Computed values

tetragonal Sc2ZrZn (P4/mmm)
functional: r2SCAN-L
mean density of states in a window of roughly ±0.2 eV centred on EF: 1.066 states/eV per atom

beta-AgGaO2, zinc on the gallium site, substituted fraction x = 1/8
functional: r²SCAN
net μ_spin per cell: 1 μ_B
max. atomic spin moment ms: 0.132 μ_B

monoclinic In2AlBSb4 (Cm)
functional: BEEF-vdW
mean density of states in a window of roughly ±0.2 eV centred on EF: 0.069 states/eV per atom

tetragonal FeCoSn4 (I422), neutral tin vacancy, supercell size: 24 atoms
functional: r²SCAN
mean radial shift ⟨Δr⟩ of the defect's first neighbours (negative if inward): -0.029 Å
maximum host-atom displacement Δr_max: 0.232 Å

Ga4Al2PAs5 (P1), neutral P-on-Al antisite (site 1 of 2), 24-atom cell, from the pure elements
functional: PBEsol
remark: doubtful
formation energy: 2.44 eV

monoclinic ZrMoWO8 (Cc)
functional: SCAN
remark: doubtful
directional harmonic mean hole mass ⟨1/mh*⟩⁻¹: 2.189 m_e

ZrGe2N4 (R3m), In substituting for Ge (3-fold site), 1 in 8
functional: r²SCAN
a: 6.093 Å
lattice parameter c: 15.18 Å
mean dopant-site bond length (CN = 3): 2.109 Å
per-atom volume change ΔV/V0: 2.016 %

Ti5MoSi4 (P4/m)
functional: mBEEF
atomic volume: 14.7 A^3/atom